## HfO2 (space group Pca21), N on O's site next to Sc on Hf's site, charge +1, spin 1/2, on the O site with 3 Hf at a mean 2.10 Å, about C1 symmetry, nucleus: Sc with 6 O at 1.99 to 2.27 Å and 1 N at 2.08 Å, part of the defect, 2.08 Å from the atom with the most spin
r2SCAN on HSE06 geometries results
remark: not checked against measurements; the electron may be partly the host's own
quadrupole coupling eQVzz/h of ⁴⁵Sc: 25.1 MHz

## monoclinic ZrO<sub>2</sub>, Sc<sub>Zr</sub>, charge 0, spin 1/2, about C1 symmetry, nucleus: Sc with 7 O at 2.06 to 2.35 Å, part of the defect, 2.2 Å from the atom with the most spin
PBEsol on HSE06 geometries results
remark: not checked against measurements; a lower, rearranged state exists
quadrupole coupling eQVzz/h of ⁴⁵Sc: -10.9 MHz